Computed values

r²SCAN run on intermetallic Ba6Rh2PtAu (R3) finished: intraband plasma frequency = 2.29 eV, square root of the mean-square Fermi velocity = 3.41 ×10⁵ m/s, ρ·λ = 33.1 ×10⁻¹⁶ Ω m², minimum plasma frequency = 2.03 eV, max. plasma freq. = 2.75 eV, ρ × λ (best axis) = 23.5 ×10⁻¹⁶ Ω m²